Calculated properties

[PBEsol on HSE06 geometries] structural model 2 of SiO2 on (110)-oriented Si, model's 2 Si atoms bonded to three Si and one H in the Si in a stack (remark: atoms' shifts narrowly missed their lab check; one small model of the interface; the frozen core made Si's shifts 12% too large in test molecules): mean initial-state Si 2p core-level shift (CLS), referenced to the average BE inside the Si = -0.28 eV, lowest initial-state Si 2p BE shift with respect to the average line position in the Si interior = -0.34 eV, upper end of the range of initial-state Si 2p BE shifts from the mean line inside the Si = -0.23 eV
[PBEsol (partly with r²SCAN force constants) + T-matrix and Boltzmann transport] wurtzite BeO, nitrogen-on-oxygen substitution, neutral defect, S = 1/2, concentration 1 × 10²⁰ cm⁻³, directionally averaged (remark: the same calculation in r2SCAN missed its lab check; leaves out scattering by the defect's spin or reorientation): phonon thermal conductivity kph at 300 K for a Casimir length of 20 nm = 46.6 W/m·K, phonon thermal conductivity kph at 300 K for a Casimir length of 100 nm = 104 W/m·K, phonon thermal conductivity kph at 300 K for a Casimir length of 1000 nm = 158 W/m·K
[r²SCAN on r²SCAN+rVV10 geometries] Ru(0001), with a quarter layer of O in hcp hollows (2×2), intact adsorbed MeSO3H, coverage 0.99 per nm² (remark: at best metastable, as a reacted form is lower): surface work function in the presence of the adsorbate = 5.18 eV
[HSE06-D3(BJ)//r²SCAN+rVV10] H-saturated Si(100)-(2×1) dimer surface, one H per dimer atom, reaction Si-H* + Si(nPr)Cl3 → Si-Si(nPr)Cl2* + HCl (ligand exchange on a hydrogen-ended surface), in-plane supercell area 1.18 nm² (remark: not checked against measurements): activation barrier from the adsorbed state = 1.82 eV, energy of the transition state above the separated reactants = 1.28 eV, ΔE‡_rev (adsorbed products) = 1.32 eV, Ea,overall incl. desorption (largest energy increase from any state to a later one) = 1.82 eV
[r²SCAN+rVV10] amorphous MoO3 with 4.1 OH per nm² (a model of molybdenum's native oxide), full inhibitor layer of butylphosphonic acid (bound by BuPO3H2 + OH* → PC4H10O3* + H2O), 1.46 nm² cell, 3.4 molecules per nm² (remark: this method missed its lab check on layers' densities and losses; one patch of a glass that a learned potential made; sensitive to the site; some protons have moved): mean ΔE_rxn per molecule = -0.80 eV, reaction energy of re-inserting the least stable molecule into the layer = -0.87 eV
[HISS] O_i near the a-Al2O3/a-InGaZnO4 interface, distance to interface 1 = 2.3 Å, in a-InGaZnO4, CN(O) = 2 at q = +2, CN(Ga) = 2 and CN(Zn) = 1 at q = -2 (remark: one site in one model; a metastable level in HSE06; the defect moves or rebonds away from this site; not converged with the cell's size; the same calculation in HSE06 missed its lab check): E(0/-1) − EV, with EV of amorphous InGaZnO4 = 2.49 eV
[r²SCAN+rVV10] clean (110) facet of W, reaction HfCp(OMe)3 → Hf(C5H5)(OMe)2* + OMe* (HfCp(OMe)3 = (cyclopentadienyl)trimethoxohafnium) at a full inhibitor layer of (dimethylamino)trimethylsilane (bound by SiMe3(NMe2) → SiC5H14N* + ½ H2; 2.0 per nm²), in-plane cell area 1.48 nm² (remark: not checked against measurements; a product has no bond to the surface, and might desorb; the inhibitors move aside, over an unknown barrier): ΔEr for forming the adsorbed products from the non-interacting reactants = 0.68 eV
[r²SCAN] amorphous In-Zn oxide (In:Zn = 1:1), O atom (bonded to 4 In; 3.93 Å from the defect) at an O vacancy (charge +2; the missing O was bonded to 2 In and 2 Zn; nearest metals Zn at 2.3 Å, In at 2.5 Å, In at 2.7 Å, Zn at 3.1 Å and Zn at 3.2 Å) (remark: not checked against measurements; a learned potential made the glass; without the cell's charged background, about 0.2 eV higher per unit of positive charge; with the core hole its sign may differ): O 1s binding energy shift in the initial-state approximation, relative to the O mean in the pristine film = 0.05 eV, initial-state oxygen 1s core-electron binding energy minus that of the same atom without the defect = 0.00 eV
[r²SCAN] (Mg, Zr) co-doped layered hexagonal AlN with 4.17% Mg and 4.17% Zr on the cation sites, layers held flat, σ = 0, single SQS configuration, Al44Mg2Zr2N48 (remark: not checked against measurements): energy relative to the wurtzite-type (B4) structure = 192.7 meV per formula unit
[LDA] polar Pca2₁ HfO2 containing Ba on 3.12% of cation sites together with compensating O-site vacancies on 1.56% of O sites, (111) epitaxial film, -3% biaxial strain, alloy modeled by one Hf31BaO63 SQS, polarization reversal of 32 formula units along the lowest path found without constraints (remark: not checked against measurements): energy barrier to polarisation reversal, ΔEb = 22.2 meV per formula unit
[r²SCAN] PtTiSi [Pnma], relaxed using the r2SCAN functional, b the shortest axis and c the longest: mean Fermi velocity vF = 2.41 ×10⁵ m/s
[harmonic transition-state theory on RPBE//rev-vdW-DF2] reaction Ir(hfac)(CO)* → Ir(hfac)* + CO* on Ir(211), hfac: hexafluoroacetylacetonate: log10 of the rate constant of the forward reaction in s⁻¹ at 200 °C = 13.0, log10 of the rate constant of the forward reaction in s⁻¹ at 300 °C = 13.1, log10 of the rate constant of the forward reaction in s⁻¹ at 400 °C = 13.1, log10 of the reverse rate constant in s⁻¹ at 300 °C, per site at unit coverages = 6.6
[optB88-vdW//r²SCAN+rVV10] amorphous Si3N4 with 4.3 NH2 and 4.3 NH per nm², carrying the product of RuO4 → RuO4* (with new covalent bonds), reaction RuO2(μ-O)2* + H2 → (RuO2(μ-O)2·H2)* (with its H-H bond parted), in-plane cell area 1.16 nm² (remark: not checked against measurements; its edge-sharing tetrahedra may be unusually reactive; one patch of a glass that a learned potential made; the precursor's own reaction is doubtful; the slab has a lower form): ΔEr for forming the adsorbed products from the non-interacting reactants = -1.95 eV
[r²SCAN+rVV10//rev-vdW-DF2] the reaction CH2C(CH2)N* → CH2CN* + CH2* on Ni/Si-terminated NiSi(111) precovered with 13.0 Si per nm², 1.16 nm² cell (remark: not checked against measurements): reaction energy with each species adsorbed separately = 0.09 eV
[ωB97M-V//ωB97X-D3(BJ)] the gas-phase dissociative ionization e⁻ + ScH(OMe)2 → ScH(OMe) + OCH3⁺ (rearranged) + 2 e⁻ (remark: not checked against measurements): thermodynamic threshold (T = 0 K) = 12.17 eV
[r²SCAN] amorphous InGaZnO4 of low density (4.75 g/cm³), O atom (bonded to 1 In and 2 Ga; 3.33 Å from the defect) at interstitial H (charge +1; as a hydroxyl; nearest metals Ga at 2.3 Å, Ga at 2.6 Å, In at 2.7 Å, Ga at 2.9 Å and Ga at 3.1 Å) (remark: such values missed their lab check; a learned potential made the glass; includes a lasting rearrangement of the glass): ¹⁷O C_Q = 5.78 MHz, quadrupolar asymmetry parameter ηQ = 0.20